Simulation summary

The Ti–S complex (Ti_{Si}–S_{C}) in 4H-SiC (4H structure, defect charge +1, electron spin 1/2, C and Si lattice sites both quasicubic, nearly Cs-symmetric) was studied in HSE06 hybrid DFT (remark: not fully relaxed), where its total net spin on carbon atoms equals 0.11 electrons, its total net spin on sulfur atoms equals 0.03 electrons, its total net spin on silicon atoms equals 0.12 electrons and its total net spin on titanium atoms equals 0.75 electrons.
A substitutional Y impurity in diamond (C) (spin-3/2 defect with charge +2 in a roughly C_3v configuration) was studied in PBEsol on HSE06 geometries (remark: the ground state is unsure), where its total net spin on carbon atoms equals 2.71 electrons and its total net spin on yttrium atoms equals 0.28 electrons.
The Sn–C complex (Sn_{Hf}–C_{O}) in monoclinic HfO2 (space group P21/c, no. 14) (S = 1/2 center of charge -1 and roughly C1 symmetry, on the O site coordinated by 4 Hf at 2.20 Å on average) was studied in DD-PBE0 on HSE06 geometries (remark: this charge is never the stable one), where its total net spin on carbon atoms equals 0.73 electrons, its total net spin on hafnium atoms equals 0.11 electrons, its total net spin on oxygen atoms equals 0.17 electrons and its total net spin on tin atoms equals -0.01 electrons.
Within r2SCAN on HSE06 geometries, the Si–C complex (Si_{Zr}–C_{O}) in baddeleyite (ZrO2) (S = 1/2 center of charge -1 and roughly C1 symmetry, on the O site coordinated by 4 Zr at 2.21 Å on average) (remark: this charge is never the stable one) is found to have a total net spin on carbon atoms of 0.71 electrons, a total net spin on oxygen atoms of 0.18 electrons, a total net spin on silicon atoms of 0.00 electrons and a total net spin on zirconium atoms of 0.10 electrons.